Within r2SCAN+rVV10, a vacuum-separated HfO₂ (111) slab containing 5 cation planes and constructed from the cubic structure (space group Fm-3m) (2 F in place of one O, substitution density 2 per 44 Å² on each surface) (remark: not checked against measurements; the film left that phase as it relaxed, and what it became depends on the search) is found to have an avg. bond length of surface F (bound to 1 cation) of 1.89 Å, a mean Bader charge on surface fluorine atoms coordinated to 1 cation of -0.66 e, a mean d(M–F_2c) at the surface of 2.13 Å, a mean Bader charge of 2-coordinate fluorine at the surface of -0.75 e, a mean d(M–O_3c) at the surface of 2.09 Å and a mean Bader charge of 3-coordinate oxygen at the surface of -1.30 e.